DFT results

- InAlSb2 [R3m]: LAK computed min. direct gap 0.678 eV
- SiGa [F-43m]: LDA (remark: doubtful) a-axis lattice constant 5.528 angstrom, mean nearest-neighbour distance 2.394 angstrom